Computed values

Formula  Space group  Theory  Remark  Magnetic moment [μB/atom]
Ag3TaSe2S2  C2  r²SCAN+rVV10  -  0.0
orthorhombic samarium chromite  -  DFT-r2SCAN  4f moments left out  0.0
CuSe6Cl2  P-1, #2  DFT-r2SCAN  -  0.0
Sc2SeS2  Fddd  r²SCAN+rVV10  -  0.0
intermetallic Ir5Be6Ga  Immm, #71  DFT-r2SCAN  -  0.0
BaAg2SiS4  I-42m, #121  DFT-r2SCAN  -  0.0
Ti4O (titanium oxide)  Pmmm, #47  DFT-r2SCAN  -  0.0
Nb2B (niobium boride)  P-3m1, #164  DFT-r2SCAN  -  0.0
SmSnF7 (samarium tin fluoride)  P21/c, #14  DFT-r2SCAN  4f moments left out  0.0
HgP2 (mercury phosphide)  P63/mmc, #194  optB86b-vdW  -  0.0
CaPd5P2  Immm  DFT-r2SCAN  -  0.0
intermetallic GdMg2Ru  Cmcm, #63  DFT-r2SCAN  -  1.8
clinoenstatite (magnesium metasilicate)  P21/c, #14  DFT-r2SCAN  -  0.0
intermetallic Mg4Ag3Sn  R-3m, #166  DFT-r2SCAN  -  0.0
SrCu7P8N16  I-4  B3LYP  -  0.0
intermetallic CaPd7  Fm-3m, #225  DFT-r2SCAN  -  0.0
Hg2Au3In3Te8 (mercury gold indium telluride)  P-4, #81  r²SCAN+rVV10  -  0.0
silver zinc tin sulfide  I-42m, #121  DFT-r2SCAN  -  0.0
SnMoO2 (tin molybdenum oxide)  P3m1, #156  rev-vdW-DF2  -  0.0
Al5Si  Cmmm  DFT-r2SCAN  -  0.0
Ca5BC4Cl3  Cmcm, #63  r²SCAN+rVV10  -  0.0
ZrW7S16 (zirconium tungsten sulfide)  R3m, #160  HSE06+D3  -  0.0
Sr16Cu7TiO28 (strontium copper titanium oxide)  P1, #1  r²SCAN+U  the magnetic order is undecided  0.0
PbTi2O5 (lead titanium oxide)  Pmmn, #59  DFT-HSE06  -  0.0